compound; space group; system; method; remark; substitution energy E_sub [eV]
CuRh2Si; No. 225; Ru-for-Rh substitution, substitution level 1/16; DFT-HSE06; -; 0.90
α-SnS; No. 62; Ni-for-Sn substitution, substitution level 1/16; DFT-HSE06; -; 0.24
hexagonal LiO; P63/mmc; W substituting for Li (site 2 of 2), 1 in 16; DFT (LDA); doubtful: it includes the strain energy of another functional's geometry; -6.47
ZnBa2O3; No. 15; H-for-O substitution (site 1 of 4), substitution level 1/12; vdW-DF; -; 5.13
Sn2SrSe3; No. 164; Cl-for-Se substitution (next to 6 Sn), substitution level 1/12; DFT-PBEsol; -; 0.19
BiAgBa; No. 194; Cs-for-Ba substitution, substitution level 1/8; WC; -; 1.78
2H-CuYO2; No. 194; Sb-for-Cu substitution, substitution level 1/8; DFT (LDA); doubtful: it includes the strain energy of another functional's geometry; 1.46
BiAg2SbSe4; No. 74; I-for-Se substitution (next to 3 Ag, 1 Bi and 2 Sb), substitution level 1/16; r2SCAN+SOC; doubtful: it includes the strain energy of another functional's geometry; 0.60
Al2Ca2O5; No. 69; Zn-for-Al substitution (4-fold site), substitution level 1/8; DFT-r2SCAN; -; 5.81
Ba2SnBiO6; Fm-3m; Fe substituting for Bi, 1 in 4; MS-PBEl; doubtful: it includes the strain energy of another functional's geometry; -0.32
CdZnTe2; C2; In substituting for Cd (site 2 of 3), 1 in 9; BLYP; doubtful: it includes the strain energy of another functional's geometry; 0.75
Rh4ScLa2Si3; No. 21; Ag-for-Rh substitution (site 2 of 3), substitution level 1/12; PET-OMAD-S (machine-learned potential); -; 1.96
Ta2NbCN2; Cm; W substituting for Ta (site 2 of 4), 1 in 12; DFT-HSE06; -; 0.51
La2Zn3Al6; P31m; Zr substituting for La, 1 in 6; r2SCAN+SOC; doubtful: it includes the strain energy of another functional's geometry; 1.38
In2Cu3Pd3; No. 47; Pb-for-In substitution, substitution level 1/8; r2SCAN+SOC; doubtful: it includes the strain energy of another functional's geometry; 1.20
fluorite-type CoSi2; Fm-3m; Cr substituting for Co, 1 in 8; DFT-HSE06; -; 2.75
Co3Ag; P-6m2; Zn substituting for Ag, 1 in 9; PET-OMat-S (machine-learned potential); -; -0.99
Ni2K3F7; No. 139; O-for-F substitution (site 3 of 3), substitution level 1/14; DFT-HSE06; not the ground state; 3.55
AlMgB4; No. 191; Tl-for-Al substitution, substitution level 1/4; DFT-r2SCAN; doubtful; 5.63
S; No. 145; substitutional Pt dopant (site 1 of 2), substitution level 1/27; MS0; doubtful: it includes the strain energy of another functional's geometry; 1.39
Ca3SiO; No. 74; C-for-O substitution, substitution level 1/6; DFT (LDA); doubtful: it includes the strain energy of another functional's geometry; 8.94
HgZnSSe; Cm; Cl substituting for S (next to 1 Hg and 3 Zn), 1 in 9; PET-OMat-S (machine-learned potential); -; -0.39
black phosphorus (P); -; substitutional Bi dopant, substitution level 1/24; PET-OMAD-S+D3(BJ) (machine-learned potential); doubtful: it relaxed to a cell whose proportions differ from the given one's by over 8%; 0.64
SnRh5YP2; No. 123; Si-for-Sn substitution, substitution level 1/4; rev-vdW-DF2; doubtful: it includes the strain energy of another functional's geometry; -0.22
RuNb2Ta2; No. 139; Sc-for-Ta substitution, substitution level 1/10; OFR2; doubtful: it includes the strain energy of another functional's geometry; 0.12
PtYP; No. 187; Sc-for-Y substitution, substitution level 1/12; DFT-HSE06; doubtful: it includes the strain energy of another functional's geometry; 0.66
Al2NiRu2Ti; No. 99; Sn-for-Al substitution (next to 5 Al, 4 Ni, 4 Ru and 1 Ti), substitution level 1/8; DFT-PBEsol; -; 1.01
CrN2; No. 194; W-for-Cr substitution, substitution level 1/18; GAM; -; 0.62
Al3Pd4Ti; No. 166; Zn-for-Al substitution (site 1 of 2), substitution level 1/12; DFT-PBEsol; -; 0.59
Zr2TaSe6; P-1; Sb substituting for Se (next to 2 Ta and 1 Zr), 1 in 24; rev-vdW-DF2; doubtful: it includes the strain energy of another functional's geometry; 1.92
beta-Ti3Au; Pm-3n; Pt substituting for Ti, 1 in 24; AM05; doubtful: it includes the strain energy of another functional's geometry; -1.05
Hg2Zn2S3Se; Cm; I substituting for Se, 1 in 4; PET-OMat-S (machine-learned potential); -; 0.40